DFT results

crystal; space group; system; method; remark; result
orthorhombic MgCd₂ZnS₄; Amm2, no. 38; -; PBEsol; -; hole mass (harmonic mean over directions) 0.506 m_e
BaSrTiSnO6; F-43m; -; r2SCAN; doubtful; hole mass (harmonic mean over directions) 1.137 m_e
BiTeI; P63mc; sheet, 1 layer; PBEsol+D3; -; hole mass (harmonic mean over directions) 0.771 m_e
rhombohedral Au₃NbSeS₃; R3m, no. 160; -; PBE; -; "hole mass (harmonic mean over directions) 0.504 m_e; shear modulus (Hill average) 18.50 GPa; Young's modulus (Hill average) 47.10 GPa; highest zone-centre vibration of the computed cell 362.1 cm⁻¹"
In3AlGaP5; Cm; -; LDA; -; "hole mass (harmonic mean over directions) 0.381 m_e; energy of mixing from In3Al2P5 and In3Ga2P5 in the Imm2 structure 0.578 meV/atom"
La2AlGaO6; R-3; -; PBE; doubtful; hole mass (harmonic mean over directions) 1.681 m_e
monoclinic Mo₄S₅SeTe₂; Cm, no. 8; -; rev-vdW-DF2; -; hole mass (harmonic mean over directions) 1.108 m_e
orthorhombic PbGeCl₄; Pmn2₁, no. 31; -; PBE; -; "hole mass (harmonic mean over directions) 2.326 m_e; highest zone-centre vibration of the computed cell 264.6 cm⁻¹"
orthorhombic AlNbO₄ (aluminum orthoniobate); Pnc2, no. 30; -; LDA; -; hole mass (harmonic mean over directions) 1.957 m_e
BP; P63/mmc; sheet, 2 layers; rVV10; -; hole mass (harmonic mean over directions) 0.141 m_e
hexagonal ordered GaTe₀.₅Se₀.₅; P6₃mc, no. 186; free-standing 2D crystal, 2-layer slab; LDA; -; hole mass (harmonic mean over directions) 0.195 m_e
orthorhombic SnHf₂SiO₈; Pmmm, no. 47; -; PBE; -; "hole mass (harmonic mean over directions) 2.393 m_e; shear modulus (Hill average) 97.68 GPa; Young's modulus (Hill average) 253.5 GPa; highest zone-centre vibration of the computed cell 848.7 cm⁻¹; Poisson's ratio (Hill average) 0.297; longitudinal speed of sound in a polycrystal 6.712 km/s"
rhombohedral In₂Ga₃PAs₄; R3m, no. 160; -; r2SCAN; -; hole mass (harmonic mean over directions) 0.104 m_e
β-plumbous oxide; Pbcm, no. 57; -; LDA; -; hole mass (harmonic mean over directions) 2.150 m_e
alpha-GeSe; Pnma; sheet, 3 layers; PBE; doubtful; hole mass (harmonic mean over directions) 0.239 m_e
La4N3H2F; P2/m; -; PBEsol; doubtful; hole mass (harmonic mean over directions) 1.111 m_e